First-principles data

Compound, Symmetry, Case, Functional, Remark, Result
BiRu2O7, I212121, -, DFT (r2SCAN), -, E_f -0.98 eV/atom
Ac5 In1 Te4, "I4/m, No. 87", spin-orbit: if heavy, "the Boltzmann equation for a metal (on r²SCAN's electron-phonon coupling, with PBEsol's spin-orbit correction)", -, "phonon contribution to the electrical resistivity at 300 K at the r2SCAN level, with any spin-orbit coupling (SOC) correction included 42.80 μΩ·cm; phonon-limited resistivity at 300 K along the most conductive direction (r2SCAN, with any spin-orbit correction) 36.50 μΩ·cm; resistivity anisotropy ρ_max/ρ_min (r2SCAN, with any spin-orbit correction) 1.28; electron λ_mfp (300 K, r2SCAN, any SOC correction applied) 7.7 nm; electron momentum relaxation time at 300 K (Drude model) 12.8 fs; 300 K resistivity of 8-nm-wide square nanowires from r2SCAN, corrected for spin-orbit interaction where applicable 58.1 μΩ·cm"
Cu3InS4, I-42m, -, DFT (r2SCAN), -, magnetic moment per atom 0.00 μB/atom
Na3PO4, Pmn21, -, DFT (r2SCAN), -, "highest piezoelectric coupling k² for thickness-longitudinal vibration 9.9 %; piezoelectric charge coefficient d33 along the direction of its maximum 12.8 pC/N; piezoelectric coefficient e33 along the direction of its maximum 0.63 C/m2; highest e31,f of a substrate-clamped film 0.62 C/m2; g33,max 238.9 mV m/N; maximum energy harvesting figure of merit e31,f²/ε 8.4 GPa"
ordered HgGa2Ge0.5Si0.5P4(120) surface, "P2, No. 3", -, DFT (r2SCAN), may be polar, γ_surf 0.80 J m-2
Al12 Mn1(211) surface, "Im-3, No. 204", -, DFT (r2SCAN), -, γ_surf 1.21 J m-2
AgAu3Si4P4, P63mc, -, "Meep, on r²SCAN with the gap of HSE06", -, wire-grid extinction ratio (ER) at λ = 248 nm 38.6 dB; transmittance of the wire-grid polariser at a wavelength of 248 nm 44 %
Ca1 Co2 Si2, "I4/mmm, No. 139", -, DFT (r2SCAN), -, theoretical Eg 0.00 eV